First-principles data

Calculations on the initial uptake of MoF6 after the inhibitor 3-hexyne (100 Pa; a full layer wherever it stays) on W(110) (bare) against a-Si₃N₄ terminated by NH₂ at 4.3 per nm² and NH at 4.3 per nm² (p_precursor = 10 Pa) with transition-state theory on r²SCAN+rVV10 (no better than guessing on published processes) (remark: this method missed its lab check on sticking probabilities; first steps on ideal surfaces, not a film's selectivity; one patch of a glass that a learned potential made; the limits are for a further step that takes 1 s or no time; the slab has a lower form; this approach missed its lab check on selectivity; uptake on W(110) is rough) yield a lower bound on the base-10 logarithm of the uptake rate on W(110) relative to Si₃N₄ at 250 °C of -3.0, a lower bound on the base-10 logarithm of the uptake rate on W(110) relative to Si₃N₄ at 400 °C of -5.2, a lower bound on the base-10 logarithm of the uptake rate on W(110) relative to Si₃N₄ at 550 °C of -6.4, an upper end of the range of log10(rate on W(110) / rate on Si₃N₄) for uptake at 250 °C of 0.2, an upper end of the range of log10(rate on W(110) / rate on Si₃N₄) for uptake at 400 °C of 1.0 and an upper end of the range of log10(rate on W(110) / rate on Si₃N₄) for uptake at 550 °C of 1.7.